Computed values

We ran DFT (r2SCAN) on Cr1 N2 Nb2 Ta1 in P4/nmm, tetragonal and found that its formation energy from the elements is -0.82 eV per atom.

When MgCdSSe in Pmc21 is calculated with DFT (r2SCAN), the formation energy from the elements is -1.17 eV per atom.

We ran hybrid DFT (HSE06) on Bi1 In1 O3 in Pnma, orthorhombic and found that its formation energy from the elements is -1.31 eV per atom.

When a freestanding sheet of Ni1 S1 Se1 in R-3m, rhombohedral (1 layer) is calculated with OFR2 (remark: doubtful: it includes the strain energy of another functional's geometry), the formation energy from the elements is -0.32 eV per atom.

We ran r2SCAN+rVV10 on Cu3 P2 Y1 in P-3m1, trigonal and found that its formation energy from the elements is -0.67 eV per atom.

When Al1 As3 Ga4 Sb2 in R3m, rhombohedral is calculated with DFT (r2SCAN), the formation energy from the elements is -0.34 eV per atom.

When Cu2 Ni1 Pd5 Pt4 in I4/mmm, tetragonal is calculated with DFT-PBEsol, the formation energy from the elements is -0.06 eV per atom.

When ordered CdS0.4Se0.6 in I-4m2, tetragonal is calculated with hybrid DFT (HSE06), the formation energy from the elements is -0.77 eV per atom.

We ran r2SCAN+SOC on Si10 V1 W4 in Fmmm, orthorhombic (remark: doubtful: it includes the strain energy of another functional's geometry) and found that its formation energy from the elements is -0.32 eV per atom.

When Y4Se3STe2 in C2 is calculated with DFT (r2SCAN), the formation energy from the elements is -2.08 eV per atom.

We ran MS-PBEl on TaNb3B4 in Pm-3m and found that its formation energy from the elements is -0.60 eV per atom.

When a freestanding sheet of Hf1 S1 Te5 Zr2 in Cm, monoclinic (1 layer) is calculated with rev-vdW-DF2, the formation energy from the elements is -0.91 eV per atom.